Simulation summary

orthorhombic O₄TaW in Cmmm, #65
functional: r²SCAN+U
bulk modulus: 235 GPa

TiCo4Be3 in P4/mmm
functional: PBEsol
bulk modulus: 211 GPa

triclinic Hf₈O₁₅ in P1, #1
functional: r2SCAN
bulk modulus: 170 GPa

Ti7Cd3C4 in R-3m
functional: r2SCAN
bulk modulus: 133 GPa

tetragonal MnO₆Pb₂Ti in I4mm, #107
functional: r²SCAN+U
bulk modulus: 102 GPa

monoclinic Er₂HfS₅ in C2/m, #12
functional: r²SCAN+rVV10
bulk modulus: 50 GPa

tetragonal CHf₅N₄ in I4/m, #87
functional: r2SCAN
bulk modulus: 274 GPa

tetragonal Co₂HfSi₂W in P-4m2, #115
functional: r2SCAN
bulk modulus: 207 GPa

triclinic Mo₆S₈Zr in P1, #1
functional: r2SCAN
bulk modulus: 96 GPa

monoclinic N₅PSi₂Zn in Cm, #8
functional: r2SCAN
bulk modulus: 178 GPa

hexagonal HfO (hafnium monoxide) in P-62m, #189
functional: r2SCAN
bulk modulus: 225 GPa

tetragonal BC₂Si in P-4m2, #115
functional: r2SCAN
bulk modulus: 248 GPa